- Cd3CoSe4 (Amm2): optB88-vdW (remark: doubtful: the gap is so narrow that the bands may be inverted) CBM effective mass 2.79 mₑ
- Mo3S4SeTe (Cm), sheet, 1 layer: PBE+D3(BJ) (remark: doubtful) CBM effective mass 0.64 mₑ
- CdI2-type hafnium disulfide, freestanding sheet, 2 layers: optB86b-vdW CBM effective mass 0.43 mₑ
- MgCdZnS3 (C222_1): PBEsol CBM effective mass 0.19 mₑ
- YGaO3 (R3c): PBEsol CBM effective mass 0.43 mₑ
- Sr2CdSi2O7 (P-42_1m): LAK CBM effective mass 0.46 mₑ
- InGaO3 (Cm): r2SCAN CBM effective mass 0.21 mₑ
- Ga2BP3 (Pm): PW91 CBM effective mass 0.31 mₑ
- Cs4HFI2 (Cmmm): PBE CBM effective mass 0.62 mₑ
- Cd4Hg2SeS5 (P3m1): PBEsol (remark: doubtful: the gap is so narrow that the bands may be inverted) CBM effective mass 0.04 mₑ
- Sn2GeSe6 (C2/m): r2SCAN+D3(BJ) CBM effective mass 0.33 mₑ
- ZnSn3O4 (I4mm): PBE+D3(BJ) CBM effective mass 0.34 mₑ